| Crystal | Space group | Case | experiment | Theory | Remark | Result |
|---|---|---|---|---|---|---|
| Ta₂NbN₃ | #174 | point defect Bi_Ta (3-fold site), 16.7% Bi | - | PBE | - | unit-cell parameter a 5.347 Å; lattice parameter c 2.906 Å; average nearest-neighbor distance at the 3-coordinate dopant site 2.329 Å; change in cell volume per atom 3.822 % |
| ZrSn₂Se₆ | - | isolated sheet | - | MACE-MPA-0+D3(BJ) (machine-learned potential) | - | formation energy from the elements -0.59 eV per atom |
| HfTiS₄ | #15 | isolated sheet, 1 layer | - | r²SCAN+D3(BJ) | - | cleaving energy 0.37 J/m2 |
| TiTaNbC3 | Imm2 | (010) surface, 8.8 Å film | - | PBEsol | - | surface energy γ 1.75 J/m2 |
| Ge₃Si₃C₂ | #156 | - | - | GFN1-xTB (tight binding) | - | electronic density of states near the Fermi level (within about 0.4 eV) 0.204 states/eV per atom |
| rutile TiO₂ (001) | #136 | 5.9 Å film | bulk TiO2 (rutile, P42/mnm): smallest direct gap 3.2 eV | r2SCAN | - | calculated minimum direct band gap 3.118 eV |
| PtSiS | P213 | - | - | r2SCAN | - | calculated minimum direct band gap 1.803 eV |
| Li4PbSe2I2 | P4/mmm | S substituting for I (8-fold site), 12.5% S | - | PBE | doubtful: the moment doesn't fit the electron count, so bands are partly filled on this k-mesh | total spin magnetic moment of the cell 0.587 Bohr magnetons; maximum local spin moment 0.026 Bohr magnetons |
| Ga₂Al₃Sb₅ | #8 | - | - | PBE | - | minimum interatomic distance 2.690 Å |
| In₅GaSe₃Te₂S | - | isolated sheet | - | PBEsol | - | average nearest-neighbour interatomic distance 2.572 Å; distance between the outermost atomic planes 5.434 Å; unit-cell parameter a 6.948 Å; lattice parameter b 12.11 Å; average nearest-neighbor distance around In (CN = 4) 2.692 Å; average nearest-neighbor distance around Ga (CN = 4) 2.568 Å |
| cubic perovskite RbZnF3 | Pm-3m | neutral Zn vacancy, 35-atom cell, from the pure elements | - | PBE | - | E_f 6.45 eV |
| TaWSi₄ | #65 | point defect V_Ta⁰, 36-atom cell | - | PBEsol | - | electronic density of states near the Fermi level (within about 0.4 eV) 0.281 states/eV per atom |
| HfGe₃O₈ | #12 | - | - | SevenNet-l3i5 (machine-learned potential) | - | atomic volume 10.5 Å³/atom |
| In₂Al₂N₃P (010) | #8 | 5.3 Å film | - | RPBE+D3 | doubtful: it includes the strain energy of another functional's geometry | surface energy γ 1.31 J/m2 |
| SrMg₂CO | - | (11-20) thin film, about 8 Å thick (on the ordered crystal's own axes), with Ba for the outermost Sr | - | PBEsol | - | average nearest-neighbour interatomic distance 2.158 Å; distance between the outermost atomic planes 6.636 Å |
| TeSe (100) | #5 | 22.3 Å film | bulk Se0.5Te0.5 (alloy, P3121): optical gap 0.75 eV (approximate, nominal composition, optical absorption) | PBE | - | calculated bandgap energy 0.55 eV |
| TiSiC₂ | #160 | point defect V_C⁰ (next to 3 Si and 1 Ti), under -1% of biaxial strain in the (0001) plane (on the ordered crystal's own axes), 64-atom cell | - | RPBE | - | calculated maximum gap around the Fermi energy 1.029 eV; calculated HOMO-LUMO gap 0.000 eV |
| Fe₃Co₂Ni | #164 | - | - | PBE | - | transverse wave speed cT in a polycrystalline solid 2.155 km/s; elastic Debye temperature θD 321.4 K |
| Li₂Ga₂AlGe | #1 | - | - | PET-OMat-S (machine-learned potential) | - | formation energy from the elements -0.20 eV per atom |
| TiN | - | (110) thin film, about 8 Å thick, with Hf for the outermost Ti | - | PBE | - | average nearest-neighbour interatomic distance 2.108 Å; distance between the outermost atomic planes 6.263 Å; nearest-neighbour separation between a substitutional atom and the host film 2.132 Å |
| BeCdSn2P4 | I-4 | - | - | PBE | - | calculated bandgap energy 0.72 eV |
| CrWN₂ | #25 | point defect Ta_W, 25% Ta | - | PBE | - | electronic density of states near the Fermi level (within about 0.4 eV) 0.591 states/eV per atom |
| SiC | #194 | - | - | PBEsol | doubtful | electronic density of states near the Fermi level (within about 0.4 eV) 0.091 states/eV per atom |
| Au₂O₃ | #43 | - | - | HSE06@PBE | - | calculated bandgap energy 2.42 eV |